DFT results

DFT (r2SCAN) predicts that Ti₂FeIr₂PdZnGa (I2₁2₁2₁, orthorhombic) has a ρ of 11.62 g/cm3, an average distance from each atom to its closest neighbor of 2.597 angstrom, a unit cell dimension a of 5.859 angstrom, a unit-cell parameter b of 5.860 angstrom, a c-axis lattice parameter of 12.95 angstrom and a mean Zn–neighbor distance (14 nearest neighbors) of 2.803 angstrom.
DFT (PBEsol) predicts that K2PtI3Br (Amm2) has a ρ of 4.489 g/cm3, an average distance from each atom to its closest neighbor of 2.783 angstrom, a unit cell dimension a of 4.542 angstrom, a unit-cell parameter b of 10.55 angstrom, a c-axis lattice parameter of 11.33 angstrom and a mean Br NN distance of 2.470 angstrom.
DFT (r2SCAN) gives YScCuS₂Te₂O₁₄ (P1, triclinic) a ρ of 4.578 g/cm3, an average distance from each atom to its closest neighbor of 1.723 angstrom, a unit cell dimension a of 5.094 angstrom, a unit-cell parameter b of 7.760 angstrom, a c-axis lattice parameter of 7.995 angstrom and a mean Y–neighbor distance (8 nearest neighbors) of 2.369 angstrom.
hybrid DFT (HSE06) gives Zn₂Cd₄S₅Se (P1, triclinic) a ρ of 4.722 g/cm3, an average distance from each atom to its closest neighbor of 2.433 angstrom, a unit cell dimension a of 5.765 angstrom, a unit-cell parameter b of 5.796 angstrom, a c-axis lattice parameter of 9.091 angstrom and a mean Zn–neighbor distance (4 nearest neighbors) of 2.380 angstrom.